Simulation summary

Crystal; Space group; Case; Method; Remark; Result
trigonal PtSTe; #156; (11-20) surface plane, 3.8-Å-thick slab; PET-OMat-S (machine-learned potential); -; surface energy 0.4 J/m^2
skippenite (Bi2Se2Te); #166; neutral Li_i, vs. pure elements, 35 atoms/cell; vdW-DF-cx; doubtful: it includes the strain energy of another functional's geometry; defect formation enthalpy ΔHf -1.1 eV
hexagonal ordered Ta0.5Nb0.5C; #187; Cl_C (next to 3 Nb and 2 Ta), 1 of 16 replaced; DFT-LDA; -; density of states within about 0.4 eV of the Fermi energy 0.378 states/eV per atom
monoclinic NbWSi4; #11; -; GGA-PBEsol; -; shortest interatomic distance d_min 2.623 Å
CuPt-ordered In0.5Ga0.5P; -; (11-20) surface plane, 6.1-Å-thick slab; DFT-LDA; -; E_vac − E_VBM 5.5 eV
orthorhombic Ti2IrCo2Al; #38; (010) surface plane, 3.8-Å-thick slab; GGA-PBE; -; electron work function 3.7 eV
rhombohedral Zn3GeO4; #160; (11-20) surface plane, 6.8-Å-thick slab; GGA-PBE; -; E_vac − E_VBM 5.3 eV
monoclinic Fe4Co; #12; (100) surface plane, 6.9-Å-thick slab; DFT-LDA; doubtful: it includes the strain energy of another functional's geometry; surface energy 4.0 J/m^2
tetragonal Tl4In3GaSe8; #111; -; r2SCAN meta-GGA; -; volume per atom 28 Å³ per atom
TiWRh2; P4/mmm; Mo substituting for W, 12.5% Mo; GGA-PBEsol; -; density of states within about 0.4 eV of the Fermi energy 0.863 states/eV per atom
CoF2; P42/mnm; neutral Li interstitial, under -1.6% of biaxial strain in the (001) plane, 24-atom cell; GGA-PBEsol; -; "net spin magnetisation per cell 23 μ_B; maximum local spin moment 2.450 μ_B"
monoclinic In2AlPAs2; #8; (010) surface plane, 4.2-Å-thick slab; PBEsol+D3(BJ); -; CBM depth below vacuum 3.5 eV
orthorhombic KBa2AsBr2; #38; -; PET-OMat-S (machine-learned potential); -; frequency of the highest optical mode at Γ in the computed cell 199.0 cm-1
rhombohedral CdInAlO4; #160; -; GGA-PBE; without LO-TO splitting; highest optical phonon frequency at Γ 649 cm-1
monoclinic In2AlGa2As4Sb; #8; -; r2SCAN meta-GGA; -; "mean Ga–neighbor distance (4 nearest neighbors) 2.513 Å; mean Al–neighbor distance (4 nearest neighbors) 2.527 Å"
trigonal Pt2S2SeTe; #156; free-standing 2D crystal, 1-layer; PBE+D3(BJ); -; E_f -0.3 eV per atom
monoclinic ordered In0.875Al0.125N; #8; neutral In_i, 32-atom simulation cell; r²SCAN+D3(BJ); -; theoretical gap between the highest occupied and lowest unoccupied levels 0.000 eV
Ge7Si5; R3; neutral Si vacancy (site 3 of 5), 24-atom cell, Ge-rich; PET-OMAD-S (machine-learned potential); -; defect formation enthalpy ΔHf 2.6 eV
rhombohedral GeBi2S2Te2; #160; free-standing 2D crystal, number of layers: 2; DFT-LDA; doubtful; electron work function 5.5 eV
cubic ordered In0.25Al0.75As; #215; Mg_Al, 1 of 12 replaced; GGA-PBE; -; "unit cell dimension a 5.858 Å; mean distance between the dopant and its 4 nearest neighbours 2.603 Å; relative change in volume per atom 0.979 %"
monoclinic SnPtS2Se2; #6; free-standing 2D crystal, number of layers: 3; HSE06@PBE; -; theoretical Eg (direct) 1.500 eV
C14 HfAl2; P63/mmc; (10-10) surface, 13.5 Å film; GGA-PBEsol; -; electron work function 3.9 eV
Mg2SnSiN4; I-4; neutral Mg-on-Sn antisite, 32-atom cell; GGA-PBEsol; -; "mean radial displacement of the defect's first coordination shell (positive outward) 0.022 Å; maximum change in position of a host atom 0.053 Å"
tetragonal NbP (niobium monophosphide); #109; (110) surface plane, 8.2-Å-thick slab; r2SCAN meta-GGA; -; E_vac − E_VBM 4.0 eV